Simulation summary

Q: What does DFT (LDA) give for MgTiIr2 in Fm-3m?
A: The atomic volume is 14.0 A^3/atom.

Task: estimate the DFT-r2SCAN result for trigonal SnGeF6 in P3.
Answer: atomic volume 14.5 A^3/atom